According to r²SCAN, ordered Sc3AsTe0.5S1.5 (No. 12) has a formation energy of -1.79 eV per atom.
According to r²SCAN, Mg8B5N10I (No. 74) has a calculated least direct gap with spin-orbit coupling of 3.20 eV.